Computed values

Q: What does r²SCAN give for Au2Zn8Ga (C2/m)?
A: The EFG Vzz (Au) is -9.88 ×10²¹ V/m², the (Vxx − Vyy)/Vzz at the Au site is 0.39, the magnitude of the Au quadrupole coupling constant is 131 MHz and the highest ν_NQR(Au) is 67.0 MHz.

Task: estimate the r2SCAN + spin-orbit coupling result for orthorhombic NiSe5Ta2 (remark: The undoped crystal's own electrons and holes change the coefficient by 10 μV/K or more up to 10²⁰ per cm³ at 300 K, up to 10²¹ at 600 K and up to 10²¹ at 900 K, and the second set's often at heavier doping and lower temperature too. Those values, of which some even have their sign reversed, hang on the overlap, and on giving electrons and holes the same relaxation time. r2SCAN can close a real gap).
Answer: intrinsic Seebeck coefficient at 300 K -2 uV/K

Task: estimate the r²SCAN result for La3Rh2 (R-3).
Answer: Fermi-level density of states 0.65 per eV per atom

Q: What does r²SCAN give for Ir-193 Moessbauer spectrometry of Co8FeIr2 (C2/m, monoclinic)?
A: The quadrupolar splitting for Ir is -0.42 mm/s, the EFG Vzz (Ir) is -2.66 ×10²¹ V/m² and the (Vxx − Vyy)/Vzz at the Ir site is 0.35.

Q: What does r²SCAN give for Au-197 Moessbauer spectrometry of AuC2Ta3 (P63/mmc, hexagonal)?
A: The quadrupolar splitting for Au is -4.09 mm/s, the EFG Vzz (Au) is -38.6 ×10²¹ V/m² and the (Vxx − Vyy)/Vzz at the Au site is 0.00.

Q: What does HSE06 + spin-orbit coupling give for Ca2NPSr (P4/mmm, tetragonal)?
A: The a-axis electrical conductivity per relaxation time σ/τ of the undoped material at 600 K is 1.9e-05 ×10¹⁸ per Ω m s, the a-axis electrical conductivity per relaxation time σ/τ of the undoped material at 900 K is 0.0018 ×10¹⁸ per Ω m s, the intrinsic c-axis conductivity normalised by the relaxation time τ at 600 K is 7.5e-05 ×10¹⁸ per Ω m s and the intrinsic c-axis conductivity normalised by the relaxation time τ at 900 K is 0.0059 ×10¹⁸ per Ω m s.

Q: What does r²SCAN give for AuGa2Sc5 (I4/mcm, tetragonal)?
A: The EFG Vzz (Au) is -4.30 ×10²¹ V/m², the (Vxx − Vyy)/Vzz at the Au site is 0.00, the magnitude of the Au quadrupole coupling constant is 56.9 MHz and the highest ν_NQR(Au) is 28.5 MHz.

Q: What does r²SCAN give for B6IrY2 (Pbam, orthorhombic)?
A: The EFG Vzz (Ir) is -8.15 ×10²¹ V/m², the (Vxx − Vyy)/Vzz at the Ir site is 0.15, the magnitude of the Ir quadrupole coupling constant is 161 MHz and the highest ν_NQR(Ir) is 80.8 MHz.

Task: estimate the r2SCAN+rVV10 with HSE06 band edges result for the Pb2O3(100) [P21/c]/PbTe(110) [Fm-3m] heterojunction (remark: this method missed its lab check).
Answer: conduction band lineup (Pb2O3 measured from PbTe) -0.21 eV

Task: estimate the r2SCAN+rVV10 result for Cu2PdSr8 (C2/m, monoclinic).
Answer: Drude plasma energy ħΩ_p 1.38 eV, root-mean-square Fermi velocity 1.95 ×10⁵ m/s, product of resistivity and mean free path 55.1 ×10⁻¹⁶ Ω m², smallest principal plasma frequency 1.23 eV, max. plasma freq. 1.47 eV and resistivity × MFP along the best axis 50.1 ×10⁻¹⁶ Ω m²

Task: estimate the r²SCAN result for Ca2MgAu6 (P-3m1).
Answer: EFG Vzz (Au) -13.7 ×10²¹ V/m², (Vxx − Vyy)/Vzz at the Au site 0.15, magnitude of the Au quadrupole coupling constant 181 MHz and highest ν_NQR(Au) 90.9 MHz

Q: What does r²SCAN give for Al3MnZr2 (P63/mmc, hexagonal)?
A: The TN is 104 K, the mean-field ordering temperature is 304 K, the paramagnetic Curie temperature θp is -613 K, the total magnon bandwidth W_mag is 96 meV, the fastest spin-wave speed is 44 km s⁻¹ and the smallest spin wave velocity is 15 km s⁻¹.

Task: estimate the r²SCAN result for PdCu6Au (P4/mmm).
Answer: EFG Vzz (Au) -1.67 ×10²¹ V/m², (Vxx − Vyy)/Vzz at the Au site 0.00, magnitude of the Au quadrupole coupling constant 22.1 MHz and highest ν_NQR(Au) 11.1 MHz

Task: estimate the HSE result for GeNbSe4 (P21).
Answer: computed electronic band gap 1.3 eV

Q: What does r2SCAN+rVV10 give for GeSn2Te3 (Immm, orthorhombic)?
A: The (Vxx − Vyy)/Vzz at the Ge site is 0.09.

Q: What does HSE06 + spin-orbit coupling give for GeSbTe3 (R-3, rhombohedral)?
A: The intrinsic Scc(300 K) is 59 uV/K.